{"compound": "Cu3WO6", "space_group": "Pa-3", "system": "temperature: 300", "method": "r²SCAN+U", "remark": "without scattering by spins", "lattice thermal conductivity along the most conductive direction at 300 K (BTE, r2SCAN+U) [W m-1 K-1]": 1.60, "average lattice thermal conductivity of the isotopically pure crystal at 300 K (BTE, r2SCAN+U) [W m-1 K-1]": 1.60, "κph,a (300 K, r2SCAN+U BTE) [W m-1 K-1]": 1.60, "b-axis κL at 300 K from the phonon BTE with r2SCAN+U [W m-1 K-1]": 1.60, "κL along c at 300 K (r2SCAN+U, phonon BTE) [W m-1 K-1]": 1.60}
{"compound": "Sr2Re2O9", "space_group": "P4/nmm", "method": "DFT (PBEsol)", "heat of formation [eV atom⁻¹]": -2.23}
{"compound": "Hf₃Co₂Cu₂Sb₄", "space_group": "Cmm2", "method": "r2SCAN meta-GGA", "volume [Å3/atom]": 20.1}
{"compound": "lithium ditungstate", "space_group": "C2", "method": "r²SCANh", "electronic dielectric constant": 3.92, "frequency of the lowest-lying optic mode at the zone centre [1/cm]": 101, "highest optical phonon frequency for q → 0 including the nonanalytic term [1/cm]": 989}
{"compound": "Cd₂TaNbO₆", "space_group": "P3", "system": "wavelength: 589", "method": "HSE06 with independent particles, at 589 nm", "real part of the refractive index at 589 nm from HSE06 bands (provided the direct gap exceeds the photon energy)": 2.12, "birefringence Δn at 589 nm from the HSE06 band structure (for a photon energy below the direct gap)": 0.162}
{"compound": "stannite Cu₂ZnSiTe₄", "method": "HSE06 hybrid DFT", "volume [Å3/atom]": 26.9}
{"compound": "CrAlGe", "space_group": "Fdd2", "method": "r2SCAN meta-GGA", "ρ [g/cc]": 5.70, "formation energy ΔEcp relative to the most competing phases [meV per atom]": 108, "E_coh per atom [eV atom⁻¹]": 3.70, "D(EF) [per eV per atom]": 0.39}
{"compound": "Ti2V3C5", "space_group": "R-3m", "system": "spin-orbit: if heavy", "method": "r2SCAN meta-GGA", "logarithmic average phonon frequency ω_log in r2SCAN, including any spin-orbit correction [meV]": 27.8, "London magnetic penetration depth of the defect-free crystal (r2SCAN plus any SOC correction) [nm]": 69, "clean-limit coherence length (r2SCAN, with any SOC correction) [nm]": 15, "relative spread of the superconducting gap over the Fermi surface (r2SCAN, with any SOC correction) [%]": 72, "λ × mean-squared phonon energy from r2SCAN (SOC correction included, if any) [meV²]": 1405}
{"compound": "Bi₂CdTe₄", "space_group": "R3̄m", "method": "r2SCAN meta-GGA", "electronic dielectric constant": 20.12}
{"compound": "SrScGe", "space_group": "P4/nmm", "method": "r2SCAN meta-GGA", "remark": "the magnetic order is undecided", "net magnetization [μB/atom]": 0.33}
{"compound": "CaCuAg5", "space_group": "I-4m2", "method": "DFT (PBEsol)", "volume [Å3/atom]": 18.0}
{"compound": "BiNbO4", "space_group": "P2/c", "method": "G0W0@r²SCAN (with r²SCAN's spin-orbit coupling added)", "calculated smallest direct gap from G0W0 with spin-orbit coupling [eV]": 3.34, "calculated offset of the smallest direct gap above the band gap in G0W0 with SOC [eV]": 0.00}